Q: What does DFT (r2SCAN) give for SrGa2Si2O8 (space group P21/c, monoclinic)?
A: The formation energy is -2.8 eV/atom.

Task: estimate the r²SCAN+D4 result for Te2SO7 (space group Pmn21, orthorhombic).
Answer: formation energy -1.2 eV/atom

Task: estimate the r²SCANh result for OsAsP (space group Pmn21).
Answer: formation energy -0.5 eV/atom

Q: What does r²SCAN+rVV10 give for MgGa2S4 (magnesium gallium sulfide) (space group Pnma, orthorhombic)?
A: The formation energy is -1.0 eV/atom.

Task: estimate the r²SCAN+U+rVV10 result for CoCrO4 (cobaltous chromate) (space group R-3, rhombohedral).
Answer: formation energy -1.4 eV/atom

Task: estimate the r²SCAN+D4 result for LiGeSeS (space group C2/m, monoclinic).
Answer: formation energy -0.7 eV/atom

Task: estimate the DFT (r2SCAN) result for Cr17FeSi36 (space group P4/mmm, tetragonal).
Answer: formation energy -0.3 eV/atom

Experimentally, BaCN2 (phase not stated) has a formation enthalpy of -266.9 kJ/mol.
Q: What does DFT (r2SCAN) give for BaCN2 (barium carbodiimide) (space group R-3c, rhombohedral) (spin polarization neglected)?
A: The formation energy is -0.9 eV/atom.